DFT results

Within r²SCAN, the substitutional Ru-F pair (both on Cu sites) in cubic copper (Cu) (No. 225) (108-site supercell, pair separation 2.26 Å, lattice-site separation 2.53 Å, 2 common host neighbors) is found to have a minimum F-Cu distance of 2.27 Å and an off-center displacement of F of 0.36 Å.